Computed values

Formula & Symmetry & System & Method & Remark & Result \\
\hline
YZnSn & P6$_3$/mmc, #194 & hole transport & r²SCAN + spin-orbit coupling & The undoped crystal's own electrons and holes change the coefficient by 10 μV/K or more up to 10²¹ per cm³ at 300 K, up to 10²¹ at 600 K and up to 10²¹ at 900 K, and the second set's often at heavier doping and lower temperature too. Those values, of which some even have their sign reversed, hang on the overlap, and on giving electrons and holes the same relaxation time. r2SCAN can close a real gap. HSE06 gives these bands no gap & Seebeck coefficient at 300 K and a carrier concentration of 1e+21 cm⁻³ -3 uV/K \\
Cs$_2$PSe$_5$ & P$\bar{1}$, #2 & - & r²SCAN + spin-orbit coupling & - & undoped Seebeck coefficient along the second-best conducting direction at 900 K -105 uV/K \\
monolayer tin diselenide stacked on monolayer bismuth telluride & - & - & r²SCAN+rVV10 with HSE06 band edges & - & conduction-band offset (SnSe$_2$ minus Bi$_2$Te$_3$) 0.182 eV \\
CaLa$_6$Zn$_2$ & C2/m, #12 & - & DFT (r2SCAN) & - & absolute value of the nuclear quadrupole coupling constant of zinc 3.60 MHz; max. NQR freq. (Zn) 1.05 MHz \\